DFT results

ThSb2 in P4/nmm was studied in GGA-PBEsol, where its formation energy equals -0.80 eV/atom.